Simulation summary

ZnCdBi$_{4}$O$_{12}$ (space group Pm), (100)-plane biaxial strain: +0.8% / PBE / longest distance from Zn to its first shell of neighbours 2.244 Å / strain normal to the (100) plane -0.654 %
Pb$_{3}$Zn$_{2}$SeTe$_{4}$ (space group C2/m), uniaxial strain ε = -0.8% along [100] / r2SCAN / longest distance from Zn to its first shell of neighbours 2.714 Å / mean transverse strain 0.185 %